Calculated properties

formula & space group & system & theory & remark & mean atomic volume [A^3/atom] \\
\hline
VPd$_{7}$ & I4/mmm & -1% uniaxial strain parallel to [110] & GFN1-xTB (tight binding) & - & 15 \\
VAg$_{2}$ & P6/mmm & - & r²SCAN & not the ground state; doubtful & 16 \\